First-principles data

We ran PBEsol with a finer k-mesh on r2SCAN+rVV10 geometries on a shorted capacitor of tetragonal (P42/nmc) Hf0.5Zr0.5O2 (100) between RuAl(110) electrodes (8 cation planes thick, ordered alloy, clamped to the polar phase's lattice, pseudocubic indices, fourfold axis in the plane along the polar phase's long axis, CsCl-type RuAl strained to fit the film, abrupt single-domain model) (remark: not checked against measurements) and found that its total energy referenced to the corresponding polar-phase capacitor is 54 meV per formula unit.

When a shorted capacitor of tetragonal (P42/nmc) HfO2 (100) between O-ended IrO2(100) electrodes (8 cation planes thick, clamped to the polar phase's lattice, pseudocubic indices, fourfold axis in the plane along the polar phase's long axis, rutile IrO2 strained to fit the film, abrupt single-domain model) is calculated with RPBE on r2SCAN+rVV10 geometries (remark: not checked against measurements; the electrode is strained by up to 5.1%; the film didn't stay uniform, so its phase and any polarization are only the starting ones; an electrode reconstructed; the reference film became distorted at an interface), the total energy referenced to the corresponding polar-phase capacitor is 3 meV per formula unit.

When a shorted capacitor of tetragonal (P42/nmc) Hf0.5Zr0.5O2 (100) between Ir(110) electrodes (8 cation planes thick, ordered alloy, clamped to the polar phase's lattice, pseudocubic indices, fourfold axis in the plane along the polar phase's long axis, fcc Ir strained to fit the film, abrupt single-domain model) is calculated with LDA on r2SCAN+rVV10 geometries (remark: not checked against measurements), the total energy referenced to the corresponding polar-phase capacitor is 55 meV per formula unit and the contribution of both interfaces and the field to the energy difference from the polar capacitor is -0.02 J/m2.

When a shorted capacitor of tetragonal (P42/nmc) Hf0.5Zr0.5O2 (100) between N-ended TiN(111) electrodes (8 cation planes thick, ordered alloy, clamped to the polar phase's lattice, pseudocubic indices, fourfold axis in the plane along the polar phase's long axis, rock-salt TiN strained to fit the film, abrupt single-domain model) is calculated with r2SCAN+rVV10 (remark: not checked against measurements; the film didn't stay uniform, so its phase and any polarization are only the starting ones; an electrode reconstructed; an electrode reconstructed in the reference capacitor), the total energy referenced to the corresponding polar-phase capacitor is 73 meV per formula unit.

When a shorted capacitor of monoclinic (P21/c) ZrO2 (001) between N-ended TiN(111) electrodes (8 cation planes thick, clamped to the polar phase's lattice, twofold axis a along the polar phase's long axis, rock-salt TiN strained to fit the film, abrupt single-domain model) is calculated with PBEsol on r2SCAN+rVV10 geometries (remark: not checked against measurements; the film didn't stay uniform, so its phase and any polarization are only the starting ones; an electrode reconstructed; an electrode reconstructed in the reference capacitor), the total energy referenced to the corresponding polar-phase capacitor is -26 meV per formula unit.

We ran PBEsol on r2SCAN+rVV10 geometries on a shorted MIM capacitor with Ni(001) electrodes and a tetragonal (P42/nmc) Hf0.5Zr0.5O2(100) dielectric (8 cation planes thick, ordered alloy, clamped to the polar phase's lattice, pseudocubic indices, fourfold axis in the plane along the polar phase's long axis, fcc Ni strained to fit the film, abrupt single-domain model) (remark: not checked against measurements) and found that its total energy referenced to the corresponding polar-phase capacitor is 80 meV per formula unit and its contribution of both interfaces and the field to the energy difference from the polar capacitor is 0.19 J/m2.